Calculated properties

formula, space group, case, method, remark, result
"Ir(111), with a quarter layer of O in fcc hollows (2×2)", -, "band of the symmetric C-H stretch of CH3 bonded to C (one mode per cell) at the reacting site after the step Ru(EtCp)2 → C14H17Ru* + H* (Ru(EtCp)2 dissociates at a C-H bond of an ethyl's CH3), 1.0 nm² cell", r2SCAN+rVV10, not checked against measurements; the product may have lower forms, IIR per cell (E ⊥ surface) 1.4 km/mol
"Sn(NMe2)4 adsorbed on fluorinated anatase TiO2(101), with 5.2 terminal F and 5.2 bridging F per nm²", -, "coverage 0.86 per nm², intact", r2SCAN+rVV10, "the gap nearly closes, so it's sensitive to the cell and method; at best metastable, as a reacted form is lower in r2SCAN+rVV10", deformation energy of the substrate 0.52 eV; deformation energy of the adsorbate 0.36 eV; interaction energy of the deformed adsorbate and surface -2.17 eV; nonlocal dispersion component of E_ads -0.63 eV
initially unpassivated AlN(10-10) with chlorine adsorbed to an areal density of 6.5 atoms/nm², -, "removal of one surface atom as AlCl3(g), 0.93 nm² cell", HSE06//r2SCAN+rVV10, "not checked against measurements; a rebuilt layer, which a real surface needn't reach; an upper bound", "minimum removal energy over the sites sampled, any ligands coming from the surface 5.58 eV"
"C replacing O, with added F, close to the interface of the a-SiO2/a-InGaZnO4 heterostructure, model no. 2", -, 6.6 Å into the amorphous InGaZnO4 from interface 1, HSE, one site in one model; includes a wider rearrangement of the stack; an unsure charge correction; not checked against measurements, "reaction energy for defect passivation using F2 molecules as source or sink of atoms, Fermi level at the middle of the amorphous InGaZnO4 band gap (exothermic negative) -1.73 eV; passivation energy relative to HF less 1/2 H2, EF at midgap of amorphous InGaZnO4 (negative if exothermic) 1.17 eV"
amorphous-phase As2Se3, -, "one H2 molecule, at one cell's bottleneck, centred 1.52 Å from the nearest atom of the undisturbed glass, closest contact H to Se 2.63 Å", rev-vdW-DF2 on r2SCAN+rVV10 geometries, not checked against measurements; a learned potential made the glass, "gas permeation barrier, taken as the maximum insertion energy along the easiest path through the glass with respect to the free gas 0.29 eV; diffusion energy barrier ΔE_diff (top of the easiest pathway through the glass, with the lowest-energy site as zero) 0.38 eV"
"Si-N bond cleavage in Si(NH2)2(OH)-N(SiH3)2 (silicon nitride cluster model) by HO2⁻ in water, O-O bond of HO2⁻ retained", -, "3 further explicit waters, etchant at 1 mol/L, associative path", ωB97M-V/C-PCM//B3LYP-D4, this method missed its lab check, "G_rel of the reactant complex (RC) at 25 °C, with the infinitely separated reactants set to zero 0.5 kJ/mol; free energy of the Si–O bond-forming transition state TS1 relative to the isolated reactants at 25 °C 64.4 kJ/mol; Gibbs free energy of the first intermediate (adduct) relative to the separated reactants at 25 °C 11.5 kJ/mol; second-intermediate free energy referenced to the free reactants (adduct, 25 °C) 65.7 kJ/mol; ΔG(TS3, Si–N cleavage) vs. separated reactants at 25 °C 65.9 kJ/mol; product-complex free energy at 25 °C, referenced to the free reactants -22.3 kJ/mol"
reaction 2 Ni(EtCp)2(g) + 3 Al(C2H5)3(g) → Ni2Al3(s) + 4 cyclo[C(CHCH3)CHCHCHCH](g) + 9 C2H4(g) + 13/2 H2(g), -, -, RPBE//rev-vdW-DF2, "this method missed its lab check, putting depositions too far uphill", "electronic energy change of the reaction, ΔE 6.09 eV; thermodynamic driving force as ΔG of reaction at 200 °C, each gas at 1 bar -4.84 eV; thermodynamic driving force as ΔG of reaction at 300 °C, each gas at 1 bar -6.74 eV; thermodynamic driving force as ΔG of reaction at 400 °C, each gas at 1 bar -8.62 eV"
a-Ga-Zn-O (cation ratio Ga:Zn = 1:5), -, "Zn atom (with a share of the trapped electrons; neighbours O at 2.02, 2.02 and 2.07 Å; nearest metal Ga at 2.44 Å; 1.59 Å from the defect) at an O vacancy (charge 0; the missing O was bonded to 1 Ga and 3 Zn; nearest metals Ga at 1.5 Å, Zn at 1.6 Å, Zn at 2.7 Å, Zn at 2.8 Å and Zn at 3.1 Å)", r²SCAN, not checked against measurements; a learned potential made the glass; with the core hole its sign may differ, initial-state chemical shift of the Zn 1s binding energy from its mean in the defect-free film 0.28 eV; initial-state Zn 1s core-level shift (CLS) from the same atom's binding energy in the pristine structure 0.31 eV
Mo, Im-3m, "ordered alloy with Be on 1 of 16 Mo sites, neutral Mo15Be cell of symmetry Pm-3m, in tension along [100], other stresses relaxed", r²SCAN, -, "d(Mo–Mo) (most elongated Mo–Mo bond, tensile strain ε = 0%) 3.126 Å; d(Mo–Mo) (most elongated Mo–Mo bond, tensile strain ε = 1%) 3.159 Å; d(Mo–Mo) (most elongated Mo–Mo bond, tensile strain ε = 2.5%) 3.210 Å; d(Mo–Mo) (most elongated Mo–Mo bond, tensile strain ε = 5%) 3.293 Å; d(Mo–Mo) (most elongated Mo–Mo bond, tensile strain ε = 7.5%) 3.374 Å; d(Mo–Mo) (most elongated Mo–Mo bond, tensile strain ε = 10%) 3.454 Å"
"clean Si(001)-2×1, strained by −1.5% in its plane", -, "neutral Al atom on Si's site, 2.29 nm² cell", rev-vdW-DF2//r2SCAN+rVV10, r2SCAN+rVV10 missed its lab check; includes a rearrangement of the surface; may include the trapping of the dopant's carrier, "E_seg(9→2), negative = favourable -0.54 eV; E_seg(9→3), site below a dimer row, negative = favourable -0.63 eV; layer-9-to-layer-4 segregation energy, beneath-dimer-row position, negative values favour segregation -0.17 eV"
lone Cu adatom on two epitaxial Ni monolayers strained to the in-plane lattice of the underlying Ru(0001), -, -, transition-state theory on r2SCAN+rVV10 with PBEsol's prefactor, "not checked against measurements; a lower route may have been missed; a lower site may have been missed; the adatom is metastable, as it's lower once it enters or rearranges the surface; it's partly embedded in the top layer; the added element's arrangement is assumed; the prefactor is assumed, and may be tenfold off", exchange rate per path with a surface atom at 25 °C 3e+09 s⁻¹; exchange rate per path with a surface atom at 100 °C 1.3e+10 s⁻¹; exchange rate per path with a surface atom at 250 °C 7.1e+10 s⁻¹; exchange rate per path with a surface atom at 400 °C 1.8e+11 s⁻¹
clean Si(001)-2×1 apart from a top layer of Ge, -, "reaction SbH* → Sb* + H* (decomposition of an adsorbed fragment; the group's H moves to a surface Ge atom that is two bonds from its site) bridging the two atoms of one dimer (Ge and Ge), 2.36 nm² cell", r2SCAN+rVV10, the path was followed in a higher electronic state, H–Ge interatomic distance for the new bond in the product structure 1.54 Å
non-crystalline In–Ga–Zn oxide with [In]:[Ga]:[Zn] = 1:4:1, -, "O atom (neighbours Ga at 1.84 Å (which has 4 O), Ga at 1.86 Å (4 O), Zn at 2.01 Å (4 O); 2.18 Å from the defect) at an O vacancy (charge +2; the missing O was bonded to 2 Ga and 1 Zn; nearest metals Ga at 2.0 Å, Ga at 2.3 Å, Ga at 2.6 Å, Zn at 2.7 Å and In at 3.4 Å), 1 eV broadening, energy scale calibrated to ZnO's measured peak", LAK with a full core hole on r2SCAN geometries, such values missed their lab check; a learned potential made the glass; includes a lasting rearrangement of the glass, O K-edge XANES onset energy at σ = 0.25 Mb 532.34 eV; O K-edge XAS centroid (528–548 eV) 538.76 eV; oxygen K-edge absorption peak energy (1st of 2 peaks) 535.1 eV; energy of the 2nd of 2 peaks in the O K-edge XANES 538.2 eV
"C-doped InN (P63mc, 6.25% of In sites substituted, 2.0×10²¹ cm⁻³)", -, "periodic array of neutral dopants, at the undoped r2SCAN lattice, site symmetry m, no spin-orbit coupling", TASK on r2SCAN geometries, the same calculation in HSE06 missed its lab check; the host is distorted throughout the cell, "computed Eg(doped) − Eg(undoped), taken between host-like band edges -0.146 eV"
clean ZrN(100) surface, -, "ordered monolayer of the carboxylic acid C19H38O2 (R-COOH → RCOO* + ½ H2, R = octadecyl), 3.82 molecules per nm², 2 per cell", r2SCAN+rVV10 on rev-vdW-DF2 geometries, this kind of calculation missed its lab check; such changes were mostly too negative, coating-induced work function change 0.25 eV
orthorhombic hafnium oxide, No. 29, "Hf-site Ta (TaHf), charge -1, spin 1, about C1 symmetry, nucleus: O with 2 Hf at 2.08 Å and 1 Ta at 2.12 Å, 2.12 Å from the atom with the most spin", HSE, the electron may be partly the host's own, ¹⁷O A-tensor eigenvalue of smallest magnitude 2.03 MHz; intermediate-magnitude principal value of the ¹⁷O hyperfine tensor 3.47 MHz; ¹⁷O principal hyperfine coupling constant (largest in magnitude) 6.37 MHz; core correction A1c to the ¹⁷O Fermi-contact hyperfine coupling 0.34 MHz